Q: What does r2SCAN give for orthorhombic Sr2GaSn6 (space group Amm2)?
A: The colour CIELAB (L*) is 83, the colour CIELAB (a*) is 1, the colour CIELAB (b*) is 5 and the colour CIELAB (C*) is 5.

Task: estimate the r2SCAN result for monoclinic La2Au2Zn (space group C2/m).
Answer: colour CIELAB (L*) 82, colour CIELAB (a*) 2, colour CIELAB (b*) 8 and colour CIELAB (C*) 8

Q: What does r2SCAN give for LuCd3 (space group Cmcm)?
A: The colour CIELAB (L*) is 81, the colour CIELAB (a*) is 1, the colour CIELAB (b*) is 1 and the colour CIELAB (C*) is 1.

Q: What does r2SCAN give for orthorhombic RuSi (space group Pnma)?
A: The colour CIELAB (L*) is 73, the colour CIELAB (a*) is 0.00, the colour CIELAB (b*) is -1 and the colour CIELAB (C*) is 1.

Q: What does r2SCAN give for rhombohedral V4Cr3 (space group R-3m)?
A: The colour CIELAB (L*) is 81, the colour CIELAB (a*) is 0.00, the colour CIELAB (b*) is 2 and the colour CIELAB (C*) is 2.

Task: estimate the r2SCAN result for monoclinic Ca2MgPt2Al3 (space group Cm).
Answer: colour CIELAB (L*) 76, colour CIELAB (a*) 8, colour CIELAB (b*) 5 and colour CIELAB (C*) 9

Q: What does r2SCAN give for tetragonal Ca2MgPd3Ga4 (space group P-4m2)?
A: The colour CIELAB (L*) is 90, the colour CIELAB (a*) is -2, the colour CIELAB (b*) is 13 and the colour CIELAB (C*) is 14.

Q: What does r2SCAN give for La6RuIr2Pd (space group R3)?
A: The colour CIELAB (L*) is 75, the colour CIELAB (a*) is 0.00, the colour CIELAB (b*) is -1 and the colour CIELAB (C*) is 1.